First-principles data

amorphous InGaZnO4, Ga atom (bonded to 5 O; 3.29 Å from the defect) at interstitial H (charge +1; as a hydroxyl; nearest metals Zn at 2.2 Å, Ga at 2.3 Å, In at 2.4 Å, In at 2.6 Å and Zn at 2.7 Å) by DFT (r2SCAN) (remark: such values missed their lab check; a learned potential made the glass) => ⁷¹Ga quadrupolar coupling constant C_Q -19.4 MHz, electric-field-gradient (EFG) asymmetry η 0.36
dried amorphous SiO2 surface exposing strained Si sites (free OH density 1.4 nm⁻²), reaction Ge2H6 → Ge2H5* + H* (with the H going to the surface's O, opening one of the surface's Si-O bonds), 1.45 nm² slab cell, gas phase at 10 Pa by transition-state theory on rev-vdW-DF2//r²SCAN+rVV10 (remark: this method missed its lab check on sticking probabilities; one patch of a glass that a learned potential made; the slab has a lower form) => Arrhenius Ea of the reaction from the adsorbed state at 250 °C 1.18 eV, log k (base 10, k in s⁻¹) for the surface reaction from the adsorbed state at 250 °C 1.4, log10 of the reverse rate constant in s⁻¹ at 250 °C -4.6, log10 of the reactive uptake coefficient at 250 °C -11.1